Computed values

r2SCAN predicts that Sc2TiAl3 (P63/mmc) has an enthalpy of formation of -0.42 eV per atom. r2SCAN gives Cu14PtZn (Amm2) a total DOS at the Fermi energy calculated with SOC of 0.25 per eV per atom and a SOC-corrected cohesive energy of 3.88 eV per atom. r2SCAN+U gives CrSO4·3H2O (Cc) a maximum spin moment within an atomic sphere of 3.15 μ_B and a stabilization energy of the best altermagnetic state over the best competing magnetic state of -1.4 meV per magnetic atom. r2SCAN gives Ca3LaPt2 (Pmc2_1) a reflection dip wavelength λ_dip of 430 nm and a reflectance R(λ_dip) of 22 %.